Calculated properties

| formula | system | functional | remark | onset energy of the oxygen K-edge NEXAFS spectrum at the 0.25 Mb level [eV] | center of gravity of the O K-edge absorption from 528 to 548 eV [eV] | energy of the 1st of 3 peaks in the oxygen K-edge X-ray absorption spectrum [eV] | energy of the 2nd of 3 maxima in the oxygen K-edge X-ray absorption spectrum [eV] | photon energy at the 3rd of 3 O K-edge absorption maxima [eV] |
|---|---|---|---|---|---|---|---|---|
| InGaZnO4 in a low-density amorphous state at 5.24 g/cm³ | O atom (neighbours Ga at 1.87 Å (which has 4 O), Ga at 1.89 Å (4 O), Zn at 1.96 Å (4 O)), quenched, defect-free, sample ID 2, 1 eV broadening applied, energy calibrant: measured ZnO peak | r2SCAN with a full core hole | such values missed their lab check; a learned potential made the glass | 532.55 | 539.05 | 534.4 | 539.6 | 542.2 |